crystal, space group, case, method, result
Sb4Te2Se, "R-3m, no. 166", temperature: 300, scattering in proportion to the density of states in LDA with spin-orbit coupling, thermopower of the undoped material at 300 K with DOS-proportional scattering 51 μV/K
zinc-blende mercuric oxide, -, temperature: 300, scattering in proportion to the density of states in r²SCAN with spin-orbit coupling, thermopower of the undoped material at 300 K with DOS-proportional scattering -275 μV/K
CaTbBiTe, "P4/mmm, no. 123", temperature: 300, scattering in proportion to the density of states in PBEsol with spin-orbit coupling, thermopower of the undoped material at 300 K with DOS-proportional scattering -28 μV/K
rock-salt lanthanum phosphide, -, temperature: 300, scattering in proportion to the density of states in r²SCAN with spin-orbit coupling, thermopower of the undoped material at 300 K with DOS-proportional scattering -138 μV/K
fcc terbium trihydride, -, -, scattering in proportion to the density of states in r²SCAN with spin-orbit coupling, "thermopower of the undoped material at 300 K with DOS-proportional scattering 63 μV/K; n-type Seebeck coefficient S (n = 10²⁰ cm⁻³, T = 300 K, scattering rate ∝ DOS) 58 μV/K; S (p = 10²⁰ cm⁻³, T = 300 K, τ⁻¹ ∝ DOS) 67 μV/K"
NaLiHg2As2, "P-3m1, no. 164", temperature: 300, scattering in proportion to the density of states in r²SCAN with spin-orbit coupling, thermopower of the undoped material at 300 K with DOS-proportional scattering -88 μV/K
KCuZrTe3, "Cmcm, no. 63", temperature: 300, scattering in proportion to the density of states in r²SCAN with spin-orbit coupling, thermopower of the undoped material at 300 K with DOS-proportional scattering 52 μV/K
NaLiZn2Bi2, P-3m1, temperature: 300, scattering in proportion to the density of states in r²SCAN with spin-orbit coupling, thermopower of the undoped material at 300 K with DOS-proportional scattering 26 μV/K